Calculated properties

compound; symmetry; system; theory; remark; result
bare TiO2 anatase (101) surface; -; "N atom (in C8H24N4Ta; bonded to 2 C and Ta) of the adsorbed product of the step Ta(NMe2)5 → Ta(NMe2)4* + NMe2*, surface concentration Γ = 0.86 nm⁻²"; r2SCAN+rVV10; the product may have lower forms; "shortest bond length N-C 1.45 Å; longest bond length N-C 1.46 Å; bond length N-Ta 2.02 Å; height above the adsorbate-free surface's top heavy atom 3.2 Å"
reaction Si2H6* → 2 SiH3* on Si-terminated IrSi(011) (axes b < a < c) precovered with 2.5 CH2CHCH2 per nm²; -; in-plane cell area 1.57 nm²; r2SCAN+rVV10//rev-vdW-DF2; "the same calculation in rev-vdW-DF2 missed its lab check on clean surfaces' barriers; the path may rise further; any barrier to entering the layer is left out; only an estimate, as no saddle converged"; energy of the transition state relative to the gas-phase reactant -0.20 eV
amorphous indium gallium zinc oxide with an atomic ratio of In:Ga:Zn = 2:3:1; -; "Ga atom (bonded to 4 O; 3.54 Å from the defect) at an O vacancy holding one H (charge -1; as H on metal; the missing O was bonded to 1 In, 2 Ga and 1 Zn; nearest metals In at 1.6 Å, Ga at 2.0 Å, Ga at 2.1 Å, Zn at 2.7 Å and Ga at 3.5 Å)"; HSE06 on r2SCAN geometries; "such values missed their lab check; a learned potential made the glass; it may ionize in a larger cell; metals trap two of the electrons, and in HSE06 such forms are almost never as stable as charge +1; the sign means little, as η is near 1"; quadrupole coupling C_Q of ⁷¹Ga 9.6 MHz
HfZrO4 (hafnium zirconium oxide); Pc, #7; H_{i}–Y_{Zr} pair, ordered alloy, lowest-energy configuration for each charge state; HSE06; not checked against measurements; "lowest principal value of the elastic dipole (positive if it expands the crystal) (charge -2, Fermi level at the valence band top) 4.2 eV; middle principal value of the elastic dipole (positive if it expands the crystal) (charge -2, Fermi level at the valence band top) 11.3 eV; highest principal value of the elastic dipole (positive if it expands the crystal) (charge -2, Fermi level at the valence band top) 22.2 eV"
(-111)-oriented monoclinic ZrO2 after surface hydroxylation (4.5 × 10¹⁴ OH/cm² in bridging sites); -; "C atom (in C2H6Ga; bonded to 3 H and Ga; one of 2 alike) of the adsorbed product of the step O-H* + GaMe3 → O-GaMe2* + CH4, surface concentration Γ = 0.75 nm⁻²"; HSE06 ΔSCF on r2SCAN+rVV10 geometries; "not checked against measurements; the product may have lower forms"; core-level C 1s binding-energy shift (relative to C bonded to 3 H and Ga in gaseous GaMe3) -1.18 eV
formation of SiHBr2* and H* from adsorbed SiH2Br2 on (010)-oriented ScSi with Sc/Si surface termination (Miller indices for c < a < b); -; -; harmonic transition-state theory on RPBE//rev-vdW-DF2; "an adsorbate has partly split; it probably has a faster way to split; further bonds break past the saddle"; "log10 of the forward rate constant in s⁻¹ (200 °C) 6.9; log10 of the forward rate constant in s⁻¹ (300 °C) 7.9; log10 of the forward rate constant in s⁻¹ (400 °C) 8.7; log10 of the backward rate constant in s⁻¹ (300 °C, per site at unit coverages) 11.8"
intermetallic Al3Sc; Pm-3m, #221; Hf randomly substituted for Sc, 12% of Sc sites, equivalent to 2.9 per 100 total lattice sites; PBEsol; -; density of states at the Fermi level 0.33 states/(eV atom)
perovskite CaTiO3 with Ca partly replaced by 1 Bi and 1 K in 8 formula units; -; unstressed, most stable arrangement identified, Pm space group; PBEsol; "not checked against measurements; functionals give different space groups"; "lowest zone-center optical phonon (40-atom cell, no LO-TO splitting) 44 cm-1; highest zone-center optical phonon (40-atom cell, no LO-TO splitting) 817 cm-1"
HCN on the Al-terminated (110) surface of D0₂₃ ZrAl3; -; -; detailed balance with unit sticking on rev-vdW-DF2; this method missed its lab check on binding energies; "log10 of the desorption rate constant in s⁻¹ (200 °C) -2.6; log10 of the desorption rate constant in s⁻¹ (300 °C) 0.8; log10 of the desorption rate constant in s⁻¹ (400 °C) 3.2"
single W adatom on the Cu_0.75Co_0.25 top layer of Cu(111); -; -; transition-state theory on PBEsol; "not checked against measurements; the adatom is metastable, as it's lower once it enters or rearranges the surface; the added element's arrangement is assumed; the prefactor is assumed, and may be tenfold off"; "rate per path of exchange with a surface atom (25 °C) 4.7e-05 s⁻¹; rate per path of exchange with a surface atom (100 °C) 0.16 s⁻¹; rate per path of exchange with a surface atom (250 °C) 1900 s⁻¹; rate per path of exchange with a surface atom (400 °C) 370000 s⁻¹"
IrAl; Pm-3m; Hf migration by the vacancy mechanism, starting from Hf on Ir's site and a vacancy of Ir, whose lowest pair has Hf moved to Al's site; optB86b-vdW on r2SCAN geometries; "not checked against measurements; an upper bound; activation energies built on it missed their lab check"; "migration barrier (in all three dimensions) 3.94 eV; top of the highest hop in which the guest moves (above the lowest guest-vacancy pair) 1.91 eV"
reaction Rh(EtCp)(cod)* + O* → Rh(EtCp)* + cyclo[CH(O)CH2CH2CHCHCH2CH2CH]* on Rh(100); -; cod: 1,5-cyclooctadiene; r2SCAN+rVV10//rev-vdW-DF2; "this method puts whole depositions too far uphill; an adsorbed state has a lower form, perhaps behind a barrier"; reaction energy (each species adsorbed separately) -1.85 eV
W; Pm-3n, #223; Br at a vacancy trap site, minimum-energy V_W site, Br neighbors: 10 W; r2SCAN; rough, from a coarse k-mesh; relaxation volume 2.1 Å³
interstitial oxygen close to the interface of m-HfO2(001) with amorphous SiO2; -; 0.3 Å into the monoclinic HfO2 from interface 2, bonded to 2 O at charge +2, bonded to 2 Hf + 1 Si at charge -2; HSE06; one site in one model; "net spin moment (charge state -2) 0.00 μB; length of the O atom's shortest bond, to Si (charge state -2) 1.825 Å; intrinsic atomic orbital (IAO) charge of the O atom (charge state -2) -0.81 e"
reaction Ni(CH2CHCH2)(Cp)* + H* → Ni(Cp)* + CH3CHCH2* on Al-terminated Ni2Al3(10-11); -; -; optB88-vdW//rev-vdW-DF2; "the same calculation in rev-vdW-DF2 missed its lab check; only an estimate, as no saddle converged"; activation barrier from the separately adsorbed reactants 1.14 eV
a-InZnO (In:Zn = 1:2); -; "Zn atom (neighbours O at 1.99, 2.08, 2.11 and 2.20 Å; H at 1.62 Å; nearest metal Zn at 3.05 Å; 1.62 Å from the defect) at an O vacancy holding two H (charge 0; as two H on metals; the missing O was bonded to 1 In and 3 Zn; nearest metals Zn at 1.8 Å, In at 1.8 Å, Zn at 2.2 Å, Zn at 2.7 Å and In at 3.2 Å)"; r2SCAN; "such values missed their lab check; a learned potential made the glass"; "quadrupole coupling C_Q of ⁶⁷Zn -22.2 MHz; field-gradient asymmetry η 0.74"
otherwise clean InP(110); -; "reaction AsH2* → AsH* + H* (decomposition of an adsorbed fragment; the group's H moves to a surface P atom that is three or more bonds from its site) at two bonded surface atoms (In-AsH2 and P-H), 1.47 nm² cell"; transition-state theory on RPBE//r2SCAN+rVV10; r2SCAN+rVV10 missed its lab check on barriers; "log10 of the rate constant of crossing the barrier in s⁻¹ (400 °C) 2.9; log10 of the rate constant of crossing the barrier in s⁻¹ (550 °C) 4.6; log10 of the rate constant of crossing the barrier in s⁻¹ (700 °C) 5.7"
amorphous SiO2 with 4.1 OH per nm²; -; band of the symmetric C-H stretch of CH3 bonded to C (one mode per cell) at the reacting site after the step O-H* + O-Si(nPr)Cl2* → (O)2Si(nPr)Cl* + HCl (earlier: Si(nPr)Cl3 binds at O-H and loses Cl as HCl), 1.5 nm² cell; r2SCAN+rVV10; "one small patch, and a learned potential made the glass; the product may have lower forms"; "mean length of the stretching bonds 1.093 Å; Cartesian force constant between the bond's two atoms (along the bond) 29.7 eV/Å²"
amorphous indium gallium zinc oxide with an atomic ratio of In:Ga:Zn = 3:2:1; -; "O atom (bonded to 2 In, 1 Ga and 1 Zn; 3.40 Å from the defect) at an O vacancy with one H 2.4 Å away (charge -1; as H on metal; the missing O was bonded to 1 In, 1 Ga and 2 Zn; the metals nearest to the vacant site are In at 1.7 Å, In at 1.9 Å, Ga at 2.5 Å, In at 2.5 Å and In at 3.4 Å)"; HSE06 on r2SCAN geometries; "such values missed their lab check; a learned potential made the glass; it may ionize in a larger cell; metals trap two of the electrons, and in HSE06 such forms are almost never as stable as charge +1"; quadrupole coupling C_Q of ¹⁷O 2.42 MHz
bixbyite In2O3; Ia-3; Co on In's site, on the In site with 6 O neighbours at a mean 2.18 Å, net spin 3 μB at charge +1 and 4 μB at charge 0, in a metastable form at charge +1; r2SCAN; "a lower electronic state was found; the spin is unsure; such barriers missed their lab check, and real ones can be far lower"; Marcus capture barrier (electron capture at charge +1) 0.02 eV
W diffusion along the Σ3 (111)[1-10] symmetric tilt grain boundary in bcc Mo; -; -; PBEsol; the same calculation in r2SCAN missed its lab check; "activation energy including any defect formation (along [1-10]) 2.42 eV; activation energy including any defect formation (along [11-2]) 2.42 eV; activation energy in the easiest direction minus the bulk's -2.05 eV; activation energy in the easiest direction minus the bulk's, plus the segregation energy -2.05 eV"
amorphous ZrO2 on an amorphous Al2O3 substrate; -; "O atom (bonded to 1 Al at 1.82 Å and 2 Zr at 2.09 to 2.11 Å; 2.4 Å from the defect's centre; at the interface) at an O vacancy (charge +1; spin moment 1 μB; 1.8 Å into the amorphous ZrO2 from the interface) in a stack"; PBEsol ΔSCF on HSE06 geometries; "atoms' shifts narrowly missed their lab check; one small model of the interface; the mean of any spin-split line"; core-level O 1s binding-energy shift (relative to the same atom without the defect) 0.58 eV
protonolysis reaction In(CH3)Cl2(g) + HCl(g) → InCl3(g) + CH4(g); -; -; transition-state theory with Eckart tunneling on CCSD(T)//ωB97X-D3(BJ); "the same calculation in ωB97M-V missed its lab check on rates; its basis overbinds saddles with such heavy atoms, so the barrier is probably too low"; "log10 of the rate constant in cm³ molecule⁻¹ s⁻¹ (100 °C, high-pressure limit) -21.5; log10 of the rate constant in cm³ molecule⁻¹ s⁻¹ (200 °C, high-pressure limit) -19.9; log10 of the rate constant in cm³ molecule⁻¹ s⁻¹ (300 °C, high-pressure limit) -18.7; log10 of the rate constant in cm³ molecule⁻¹ s⁻¹ (400 °C, high-pressure limit) -17.9"
the aqueous cleavage of the Si-C bond of SiF3-CH=CH2 (a cluster model of a low-k film, as made or after a plasma) by acid hydrolysis with H3O⁺; -; 3 further explicit waters, etchant at 1 mol/L, an alternative to the lowest path found, associative path; r2SCAN-D4/SMD//B3LYP-D4; "this method missed its lab check; probably too high, as the hydronium must stay beside the bond"; Gibbs energy barrier at 25 °C (largest rise from the reactants or any minimum reached first) 126.1 kJ/mol